Simulation summary

r2SCAN+rVV10 with HSE06 band edges gives ZnO(10$\bar{1}$0) [P6$_{3}$mc]/CaZn$_{2}$As$_{2}$(10$\bar{1}$1) [P$\bar{3}$m1] a conduction-band offset (film minus the substrate) of -1.27 eV.
r2SCAN+rVV10 with HSE06 band edges predicts that C(111) [Fd$\bar{3}$m]/PdS(110) [P4$_{2}$/m] has a conduction-band offset (film minus the substrate) of 3.59 eV.